DFT results

[r2SCAN] HfCoH2 in Cmcm, No. 63: maximum atomic magnetic moment μ_max = 1.19 μB, magnetic polarization J = 0.00 T, magnitude of the spin polarisation P at the Fermi energy = 0.00 %, min(E_non-FM) − E_FM = -8 meV per magnetic atom
[RPBE] (010)-oriented LaY5NiCuGe4 surface in P2/c, No. 13 (remark: on (010), next to Cu, Ge, La and Y): RPBE dissociative adsorption energy of N2 (adjacent fragments) = -1.69 eV
[r2SCAN] Pd4Hg2SbTe2 in P63/mmc, No. 194: D_calc = 10.37 g/cm³, decomposition energy (negative if stable) = 78 meV per atom, cohesive energy = 2.97 eV atom⁻¹, density of states at the Fermi energy = 0.44 per eV per atom
[HSE06+D3] AsPS3 in P21/c, No. 14: formation energy = -0.16 eV atom⁻¹